Simulation summary

At the r2SCAN + SOC level, HgPdP<sub>2</sub>O<sub>7</sub> (No. 15) (remark: The undoped crystal's own electrons and holes change the coefficient by 10 μV/K or more up to 10¹⁸ per cm³ at 900 K, and the second set's often at heavier doping and lower temperature too. Those values hang on the gap, and on giving electrons and holes the same relaxation time. r2SCAN usually makes a gap too narrow. HSE06 gives these bands a gap of 3.38 eV; The holes are so heavy that they may hop rather than move in bands, which the calculation assumes) shows a thermopower of the undoped material at 900 K assuming DOS-proportional scattering of -875 μV K⁻¹.